Computed values

DFT (PBEsol) predicts that orthorhombic Li2NaSe8S (Imm2, No. 44) (remark: doubtful: the cell and its end members may not have kept one structure) has a ΔH_mix relative to NaLi2Se9 (Imm2) and NaLi2S9 (Imm2) of 16.25 meV atom⁻¹.